First-principles data

With DFT-HSE06, we obtain for AgBi2VO6 (R3, no. 146) a calculated band gap of 2.66 eV. Calculations on Mn4SiO7 (P63) with r2SCAN+U yield an average volume per atom of 11.3 Å^3/atom. With DFT-r2SCAN, we obtain for LaPdSbH (P3m1, no. 156) a Re(ε) at 633 nm of 5.0 and an imaginary relative permittivity (2nk) at 633 nm of 6.8. Calculations on La2NiCuGe4 (Amm2, no. 38) with DFT-r2SCAN yield a stiffness matrix element C11 of 158 GPa, a stiffness matrix element C12 of 57.4 GPa, a stiffness matrix element C13 of 74.4 GPa, a stiffness matrix element C22 of 140 GPa, a stiffness matrix element C23 of 66.1 GPa and a stiffness matrix element C33 of 166 GPa. With DFT-r2SCAN, we obtain for MnNi2Zn2 (C2/m, no. 12) a ΔE_f of -0.20 eV per atom. Calculations on Cs2AgErCl6 (Fm-3m, no. 225) with r2SCAN+rVV10 yield an average partial charge on cesium by Bader partitioning of 0.88 e, an average partial charge on silver by Bader partitioning of 0.65 e, an average partial charge on erbium by Bader partitioning of 2.10 e and an average partial charge on chlorine by Bader partitioning of -0.75 e. With r2SCAN+rVV10, we obtain for Ba3InAs3 (Pnma, no. 62) a calculated lowest direct bandgap of 0.75 eV. Calculations on Cd3In2F8 (C2/m, no. 12) with r2SCAN + spin-orbit coupling yield a hole-band spin splitting of 0.00 meV, a valence-band spin-splitting strength α_v of 0.00 eV Å, a conduction-band spin splitting of 0.00 meV and a spin-splitting coefficient α for conduction electrons of 0.00 eV Å. With r2SCAN+rVV10 shifted to the HSE06 gap, we obtain for Sn2WO5 (P2_1/c, no. 14) a refractive index at 589 nm for light polarized along b of 2.34, a principal refractive index at 589 nm (12° from a) of 2.48 and a refractive index (589 nm, 37° from c) of 2.63. Calculations on SrYIrO6 (P-31c) with DFT-r2SCAN yield a net magnetic moment μ of 0.22 μ_B/atom. With r2SCAN+rVV10, we obtain for Li2TlInCl6 (R-3) a hole eff. mass (ab plane) of 3.2 m_0 and a hole effective mass along the c axis of 0.99 m_0. Calculations on LaMg4Ni (Pmma) with DFT-r2SCAN yield a K_0 of 47 GPa.